Computed values

* CH<sub>3</sub>CCH* on Mo(111): RPBE//rev-vdW-DF2 (remark: the same calculation in rev-vdW-DF2 missed its lab check on binding energies) ΔG of adsorption at 200 °C and a pressure of 10 Pa, harmonic adsorbate model -0.77 eV, ΔG of adsorption at 300 °C and a pressure of 10 Pa, harmonic adsorbate model -0.50 eV, ΔG of adsorption at 400 °C and a pressure of 10 Pa, harmonic adsorbate model -0.23 eV